AgCd4P3 (I-4m2) by r²SCAN => mean atomic volume 23 Å³/atom
Ni2SbTe (P-6m2) by r2SCAN+rVV10 => mean atomic volume 17 Å³/atom